Computed values

Compound	Symmetry	Theory	Cell volume per atom [Å^3/atom]
LiEuCdGe	F-43m	DFT (r2SCAN)	21.6
rhombohedral NaPbP2Se6	#146	DFT (r2SCAN)	27.6